Compound & Symmetry & Functional & Volume [Å³/atom] \\
\hline
GaInPSb & Pmm2 & DFT (PBEsol) & 26.8 \\